Computed values

formula, symmetry, system, theory, remark, formation energy [eV]
Zr4GaSnN2 (zirconium gallium tin nitride), "P-6m2, #187", "neutral native Zr interstitial, 32-atom supercell, elemental reference states", r²SCAN-L, doubtful: it includes the strain energy of another functional's geometry, 1.77
PSSc4Se2, "P2/m, #10", "neutral Se on the P site, 32-atom supercell, elemental reference states", PET-MAD-S 1.6 (machine-learned potential), -, 0.07